DFT results

Calculations on initially bare rutile TiO2(110), after replacing 5.2 O per nm² by 2 Br each (1.15 nm² cell) with r2SCAN+rVV10 (remark: a rebuilt layer, which a real surface needn't reach; from a provisional projection; sensitive to the slab's thickness) yield a pre-modification ⟨ICOHP(Ti–O)⟩ over unbroken backbonds of outward-displaced surface Ti coordinated by 4 added Br of -4.78 eV and a mean ICOHP of unbroken Ti–O backbonds after surface modification (lifted surface Ti bound to 4 added Br) of -4.64 eV.